{"formula": "tetragonal BaRhAl6", "sg": "P4/mmm, no. 123", "case": "Tl replacing Al (next to 5 Al), 1 out of 24", "xc": "SCAN+rVV10", "remark": "doubtful: it includes the strain energy of another functional's geometry", "substitution energy E_sub [eV]": -0.16}
{"formula": "tetragonal BaMgAsF", "sg": "P4/nmm, no. 129", "case": "P replacing As, 1 out of 8", "xc": "GGA-PBEsol", "substitution energy E_sub [eV]": 0.02}
{"formula": "orthorhombic Ba2Ag3Al4Sn", "sg": "C222, no. 21", "case": "Ge replacing Al (site 3 of 3), 1 out of 12", "xc": "HSE06", "remark": "doubtful", "substitution energy E_sub [eV]": -0.26}
{"formula": "Hf3ZrRh2", "sg": "P4mm", "case": "V substituting for Hf (next to 5 Hf, 4 Rh and 4 Zr), 1 in 12", "xc": "MACE-MPA-0 (machine-learned potential)", "substitution energy E_sub [eV]": 1.16}
{"formula": "AgHgSBr", "sg": "Pmma", "case": "Te substituting for S, 1 in 8", "xc": "PET-OMAD-S (machine-learned potential)", "substitution energy E_sub [eV]": 0.32}
{"formula": "orthorhombic YPdGa2", "sg": "Cmcm, no. 63", "case": "Sn replacing Ga, 1 out of 16", "xc": "HSE06", "substitution energy E_sub [eV]": 0.12}
{"formula": "MgZr6Sn", "sg": "P-6m2", "case": "Ta substituting for Zr (site 1 of 2), 1 in 18", "xc": "N12", "remark": "doubtful: it includes the strain energy of another functional's geometry", "substitution energy E_sub [eV]": 0.70}
{"formula": "monoclinic Sc3In2AlN6", "sg": "P2/m, no. 10", "case": "Si replacing In, 1 out of 4", "xc": "PET-OMAD-S+D3(BJ) (machine-learned potential)", "substitution energy E_sub [eV]": -1.58}
{"formula": "tetragonal AgInGa5", "sg": "P4/mmm, no. 123", "case": "Pd replacing Ag, 1 out of 8", "xc": "optB88-vdW", "remark": "doubtful: it includes the strain energy of another functional's geometry", "substitution energy E_sub [eV]": -0.98}
{"formula": "TiSn3S6Se2", "sg": "R-3m", "case": "Te substituting for Se, 1 in 4", "xc": "MACE-MPA-0+D3(BJ) (machine-learned potential)", "substitution energy E_sub [eV]": 0.58}
{"formula": "trigonal YScPd", "sg": "P31m, no. 157", "case": "In replacing Sc, 1 out of 9", "xc": "HSE06", "substitution energy E_sub [eV]": -0.90}
{"formula": "orthorhombic Ag2CdGeS4", "sg": "Pmn2_1, no. 31", "case": "Pb replacing Ge, 1 out of 4", "xc": "optB88-vdW", "remark": "doubtful: it includes the strain energy of another functional's geometry", "substitution energy E_sub [eV]": 1.12}
{"formula": "alpha-As2Se3", "case": "Co replacing As (site 1 of 2), 1 out of 16", "xc": "r2SCAN+D3(BJ)", "substitution energy E_sub [eV]": 1.21}
{"formula": "monoclinic ZrS3", "sg": "P2_1/m, no. 11", "case": "I replacing S (site 2 of 3), 1 out of 24", "xc": "r2SCAN+D3(BJ)", "substitution energy E_sub [eV]": 0.94}
{"formula": "tetragonal BaCo2P4", "sg": "I4/mmm, no. 139", "case": "Cu replacing Co, 1 out of 8", "xc": "WC", "remark": "doubtful: it includes the strain energy of another functional's geometry", "substitution energy E_sub [eV]": 0.89}
{"formula": "SrLaIr2Ga2", "sg": "P-3m1", "case": "Ru substituting for Ir, 1 in 8", "xc": "HSE06", "substitution energy E_sub [eV]": 1.07}
{"formula": "tetragonal MnNi6Ga", "sg": "P4/mmm, no. 123", "case": "Fe replacing Ni (next to 4 Mn and 8 Ni), 1 out of 24", "xc": "GGA-PBEsol", "substitution energy E_sub [eV]": 0.43}
{"formula": "trigonal Hf3ZrN2", "sg": "P-3m1, no. 164", "case": "F replacing N (next to 6 Hf), 1 out of 12", "xc": "optPBE-vdW", "substitution energy E_sub [eV]": 0.43}
{"formula": "HfMo3Se2Te6", "sg": "P3m1", "case": "As substituting for Te (site 5 of 6), 1 in 24", "xc": "rVV10", "substitution energy E_sub [eV]": 0.72}
{"formula": "monoclinic Sn3Ge5Si4", "sg": "Cm, no. 8", "case": "Al replacing Ge (site 5 of 5), 1 out of 15", "xc": "AM05", "remark": "doubtful: it includes the strain energy of another functional's geometry", "substitution energy E_sub [eV]": 0.31}
{"formula": "trigonal CoNi2Cu2", "sg": "P-3m1, no. 164", "case": "Mn replacing Co, 1 out of 7", "xc": "r²SCAN", "substitution energy E_sub [eV]": -0.41}
{"formula": "monoclinic InGa5P5As", "sg": "Cm, no. 8", "case": "Se replacing P (site 5 of 5), 1 out of 15", "xc": "PET-OMAD-S (machine-learned potential)", "substitution energy E_sub [eV]": 0.11}
{"formula": "Zn5SSe3Te", "sg": "R3m", "case": "Br substituting for S, 1 in 4", "xc": "r2SCAN+D4", "substitution energy E_sub [eV]": 1.79}
{"formula": "monoclinic In2GaP2As", "sg": "Cm, no. 8", "case": "Ge replacing P (site 2 of 4), 1 out of 12", "xc": "PET-MAD-S 1.6 (machine-learned potential)", "substitution energy E_sub [eV]": 1.52}